DFT results

compound	symmetry	case	theory	remark	maximum zone-center phonon frequency (no LO-TO splitting) [cm^-1]
Ga4N2AsSb	Pmm2	-	DFT-PBEsol	without LO-TO splitting	606
Ti4Si3O	Cmmm	-	MACE-MPA-0 (machine-learned potential)	without LO-TO splitting	399
Sb4Te2S	R-3m	-	PET-OMat-S+D3(BJ) (machine-learned potential)	doubtful: it relaxed to a cell whose proportions differ from the given one's by over 8%; without LO-TO splitting	183
NaK3ZrSe2S2	Cmm2	-	PET-MAD-S 1.6+D3(BJ) (machine-learned potential)	without LO-TO splitting	409
Mg3Pb4S7	R-3m	-	PET-MAD-S 1.6 (machine-learned potential)	without LO-TO splitting	329
AlTi2NbN4	R3m	-	SevenNet-0 (machine-learned potential)	without LO-TO splitting	751
Zn2Cd3Se3Te2	R3m	-	Stillinger-Weber (force field)	without LO-TO splitting	304
WV3O8	Immm	-	PET-OMat-S (machine-learned potential)	without LO-TO splitting	811
MgAu2CoC	P4/mmm	-	DFT-HSE06	doubtful: the run may have ended in a false, metastable or unconverged electronic or spin state; without LO-TO splitting	661
Ba2Bi2Se7	Imma	-	MACE-MPA-0 (machine-learned potential)	without LO-TO splitting	163
CrNiPd6	P4/mmm	-	MACE-MPA-0 (machine-learned potential)	not the ground state; without LO-TO splitting	206
NbPt2Ni	I4/mmm	-	DFT-HSE06	without LO-TO splitting	207
CoPt2Cu	P4/mmm	-	DFT-PBEsol	without LO-TO splitting	259
ordered TiAuAl0.5Ga0.5	P-4m2	-	HSEsol+SOC	without LO-TO splitting	335
MgScPd2	Cmmm	-	PET-MAD-S 1.6 (machine-learned potential)	without LO-TO splitting	283
K2NaZnF6	I4/m	-	DFT-HSE06	without LO-TO splitting	487
ordered Hf0.5Ti0.5Sn2Al3	I-42m	-	DFT-PBEsol	without LO-TO splitting	302
CaMnWO6	P312	-	DFT-PBEsol	without LO-TO splitting	784
NiCu3Al3	R3m	-	MACE-MPA-0 (machine-learned potential)	without LO-TO splitting	332
Rb2AgAuH6	I4/mmm	-	DFT-PBEsol	without LO-TO splitting	1797
C2H6Cl5TaTe	Cmc21	at 4 GPa	r2SCAN+D3(BJ)	without LO-TO splitting	3214
Ta3Ag2	I4/mmm	-	MACE-MPA-0 (machine-learned potential)	without LO-TO splitting	133
Zr8Co2N	C2/m	-	SevenNet-0 (machine-learned potential)	without LO-TO splitting	474
Cu4RuAl5	P4/mmm	-	DFT-PBEsol	without LO-TO splitting	408
Y5ScSb6	C2/m	-	PET-OMat-S (machine-learned potential)	without LO-TO splitting	187
La4Au3Ge	Pmm2	-	DFT-HSE06	without LO-TO splitting	137
Zr4C2AsSe	P-6m2	-	MACE-MPA-0 (machine-learned potential)	without LO-TO splitting	420
ordered V3Sn0.5Ge0.5	Pm-3	-	DFT-HSE06	without LO-TO splitting	285
C10H8Br2Cl2N2Pd	P-1	-	r2SCAN+D3(BJ)	without LO-TO splitting	3217
GaGe	F-43m	on the lattice of SnGe	PET-OMat-S (machine-learned potential)	without LO-TO splitting	102
PbTiSe3	Amm2	-	MACE-MPA-0 (machine-learned potential)	without LO-TO splitting	236
Co3IrN	Pm-3m	-	PET-OMat-S (machine-learned potential)	without LO-TO splitting	512